Computed values

PET-OMat-S (machine-learned potential) gives Cd4HgS4Te (No. 44) a Hill shear modulus of 15.50 GPa, an aggregate Young's modulus Y (VRH) of 41.97 GPa, a Poisson's ratio (Hill) of 0.354, an aggregate compressional wave velocity V_P of 3.585 km s⁻¹, an aggregate shear-wave velocity V_S of 1.704 km s⁻¹ and a Debye temperature Θ_D from the average sound velocity of 187.5 K.
DFT (PBEsol) gives K3RbF4 (No. 65) a Hill shear modulus of 16.95 GPa, an aggregate Young's modulus Y (VRH) of 43.18 GPa, a Poisson's ratio (Hill) of 0.274, an aggregate compressional wave velocity V_P of 4.288 km s⁻¹ and an aggregate shear-wave velocity V_S of 2.392 km s⁻¹.
PET-OMat-S (machine-learned potential) predicts that LaSc2In3N6 (No. 156) has a Hill shear modulus of 82.85 GPa, an aggregate Young's modulus Y (VRH) of 210.2 GPa, a c11 of 279.3 GPa, a c12 of 93.38 GPa, a c13 of 79.08 GPa and a c33 of 302.7 GPa.
PET-OMat-S+D3(BJ) (machine-learned potential) predicts that ScSb3Se4Te2 (Pm) has a Hill shear modulus of 20.05 GPa, an aggregate Young's modulus Y (VRH) of 51.05 GPa and a Poisson's ratio (Hill) of 0.273.
MACE-MPA-0 (machine-learned potential) predicts that NaLi2Sb (No. 160) has a Hill shear modulus of 15.30 GPa, an aggregate Young's modulus Y (VRH) of 37.61 GPa, a c11 of 72.72 GPa, a c12 of 19.19 GPa, a c13 of 5.31 GPa and a c33 of 29.07 GPa.
PET-OMAD-S+D3(BJ) (machine-learned potential) gives Al4As3Sb (No. 25) a Hill shear modulus of 33.68 GPa, an aggregate Young's modulus Y (VRH) of 86.49 GPa, a Poisson's ratio (Hill) of 0.284, an empirical-model Hv of 5.085 GPa, an aggregate compressional wave velocity V_P of 5.285 km s⁻¹ and an aggregate shear-wave velocity V_S of 2.903 km s⁻¹.
PET-MAD-S 1.6 (machine-learned potential) predicts that Hf2ZrNbN4 (P-6m2) has a Hill shear modulus of 178.0 GPa, an aggregate Young's modulus Y (VRH) of 424.9 GPa, a c11 of 480.4 GPa, a c12 of 117.2 GPa, a c13 of 86.96 GPa and a c33 of 535.7 GPa.
SevenNet-l3i5+D3(BJ) (machine-learned potential) predicts that CdGeTeO6 (No. 149) has a Hill shear modulus of 50.65 GPa, an aggregate Young's modulus Y (VRH) of 133.0 GPa, a c11 of 256.2 GPa, a c12 of 124.1 GPa, a c13 of 65.50 GPa and a c33 of 132.8 GPa.
PET-OMAD-S (machine-learned potential) predicts that Sr4SSe3 (P4/mmm) has a Hill shear modulus of 28.53 GPa, an aggregate Young's modulus Y (VRH) of 71.23 GPa, a c11 of 83.05 GPa, a c12 of 41.59 GPa, a c13 of 16.71 GPa and a c33 of 108.2 GPa.
DFT (PBEsol) gives Be2Ge2P3Bi (C2) a Hill shear modulus of 52.36 GPa, an aggregate Young's modulus Y (VRH) of 127.8 GPa, a Poisson's ratio (Hill) of 0.221, an aggregate compressional wave velocity V_P of 5.418 km s⁻¹, an aggregate shear-wave velocity V_S of 3.243 km s⁻¹ and a Debye temperature Θ_D from the average sound velocity of 397.6 K.
DFT (PBEsol) gives SrCdO2 (P3121) a Hill shear modulus of 11.38 GPa, an aggregate Young's modulus Y (VRH) of 32.64 GPa, a c11 of 108.8 GPa, a c12 of 96.47 GPa and a c13 of 60.01 GPa.
MACE-MPA-0 (machine-learned potential) predicts that Nb4Ni4SiGe3 (No. 107) has a Hill shear modulus of 75.36 GPa, an aggregate Young's modulus Y (VRH) of 199.3 GPa, a maximum zone-centre phonon frequency ω_max of the modelled cell of 389.4 cm^-1, a mixing energy relative to NbNiSi and NbNiGe in the P4/nmm structure of 1.067 meV/atom, a Poisson's ratio (Hill) of 0.322 and an aggregate compressional wave velocity V_P of 5.926 km s⁻¹.
PET-OMat-S (machine-learned potential) predicts that Sc2SeS (No. 166) has a Hill shear modulus of 42.94 GPa, an aggregate Young's modulus Y (VRH) of 110.5 GPa, a c11 of 137.5 GPa, a c12 of 56.71 GPa, a c13 of 63.80 GPa and a c33 of 135.6 GPa.
PET-MAD-S 1.6 (machine-learned potential) gives LiCaScF6 (No. 143) a Hill shear modulus of 46.49 GPa, an aggregate Young's modulus Y (VRH) of 119.9 GPa, a c11 of 143.9 GPa, a c12 of 64.82 GPa, a c13 of 72.32 GPa and a c33 of 149.3 GPa.
PET-OMat-S (machine-learned potential) gives Mg2Pd2Ga (Immm) a Hill shear modulus of 25.57 GPa, an aggregate Young's modulus Y (VRH) of 69.45 GPa, a Poisson's ratio (Hill) of 0.358, an aggregate compressional wave velocity V_P of 4.331 km s⁻¹, an aggregate shear-wave velocity V_S of 2.038 km s⁻¹ and a Debye temperature Θ_D from the average sound velocity of 261.2 K.
PET-OMAD-S (machine-learned potential) predicts that BaPt2Zn2 (No. 139) has a Hill shear modulus of 28.46 GPa, an aggregate Young's modulus Y (VRH) of 77.58 GPa, a c11 of 133.9 GPa, a c12 of 56.53 GPa, a c13 of 86.11 GPa and a c33 of 130.0 GPa.
PET-OMat-S (machine-learned potential) predicts that Mg3Hf2TiZr3Pd3 (Cmm2) has a Hill shear modulus of 33.89 GPa, an aggregate Young's modulus Y (VRH) of 88.78 GPa, a maximum zone-centre phonon frequency ω_max of the modelled cell of 242.6 cm^-1, a mixing energy relative to MgHfZrPd and MgTiZrPd in the P4mm structure of 5.604 meV/atom, a Poisson's ratio (Hill) of 0.310 and an aggregate compressional wave velocity V_P of 4.056 km s⁻¹.
rVV10 gives CaMnBr5Cl (No. 1) a Hill shear modulus of 6.26 GPa, an aggregate Young's modulus Y (VRH) of 16.52 GPa, a maximum zone-centre phonon frequency ω_max of the modelled cell of 291.6 cm^-1, a max. atomic spin moment m_s of 2.913 Bohr magnetons, a mixing energy relative to CaMnCl6 and CaMnBr6 in the C2 structure of -4.636 meV/atom and a Poisson's ratio (Hill) of 0.319.
PET-MAD-S 1.6+D3(BJ) (machine-learned potential) predicts that Ba2AgSb (No. 160) has a Hill shear modulus of 10.83 GPa, an aggregate Young's modulus Y (VRH) of 28.53 GPa, a c11 of 41.70 GPa, a c12 of 22.17 GPa, a c13 of 16.65 GPa and a c33 of 40.32 GPa.
PET-OMAD-S (machine-learned potential) gives InGa2SbAs2 (Cm) a Hill shear modulus of 28.46 GPa, an aggregate Young's modulus Y (VRH) of 72.65 GPa, a Poisson's ratio (Hill) of 0.276, an empirical-model Hv of 4.298 GPa, an aggregate compressional wave velocity V_P of 4.081 km s⁻¹ and an aggregate shear-wave velocity V_S of 2.269 km s⁻¹.
PET-OMat-S (machine-learned potential) predicts that YSc2S3 (No. 164) has a Hill shear modulus of 38.04 GPa, an aggregate Young's modulus Y (VRH) of 100.8 GPa, a c11 of 144.6 GPa, a c12 of 59.02 GPa, a c13 of 83.96 GPa and a c33 of 121.1 GPa.
DFT (PBEsol) predicts that MnCo5Sb (No. 123) has a Hill shear modulus of 102.9 GPa, an aggregate Young's modulus Y (VRH) of 261.9 GPa, a c11 of 292.9 GPa, a c12 of 126.2 GPa, a c13 of 149.4 GPa and a c33 of 291.3 GPa.
PET-OMat-S (machine-learned potential) predicts that ZrNiSi2 (No. 129) has a Hill shear modulus of 89.38 GPa, an aggregate Young's modulus Y (VRH) of 219.3 GPa, a c11 of 235.3 GPa, a c12 of 89.75 GPa, a c13 of 89.83 GPa and a c33 of 197.0 GPa.
PET-OMat-S (machine-learned potential) predicts that Y2Hf2GeSi (No. 99) has a Hill shear modulus of 40.05 GPa, an aggregate Young's modulus Y (VRH) of 103.8 GPa, a c11 of 116.5 GPa, a c12 of 80.47 GPa, a c13 of 53.57 GPa and a c33 of 152.4 GPa.